Compound & System & Method & Remark & ¹⁷O C_Q [MHz] & Quadrupolar asymmetry \\
\hline
non-crystalline InGaZnO$_4$ & O atom (of a hydroxyl; neighbours Zn at 1.94 Å (which has 4 O), In at 2.09 Å (5 O); H at 0.972 Å; 0.97 Å from the defect) at interstitial H (charge +1; as a hydroxyl; nearest metals In at 2.6 Å, Ga at 2.7 Å, Zn at 2.7 Å, Zn at 2.8 Å and Ga at 3.0 Å) & LAK on r²SCAN geometries & such values missed their lab check; a learned potential made the glass & -6.47 & 0.61 \\